First-principles data

Q: What does hybrid DFT (HSE06) give for α-ThSi2-type LaGe2 (I41/amd)?
A: The density of electronic states g(E) within roughly 0.4 eV on either side of the Fermi level is 0.351 states/eV per atom.